With DFT (r2SCAN), we obtain for V_N near the Si3N4/GaN interface on the polar faces of GaN (3.3 Å into the GaN from interface 2 (N-face (000-1) GaN against Si3N4), site bonded to 4 Ga) (remark: one site in one model; the same calculation in HSE06 missed its lab check) a transition level above valence band of GaN (+3/+1) of 0.10 eV and a transition level above valence band of GaN (+1/0) of 2.25 eV.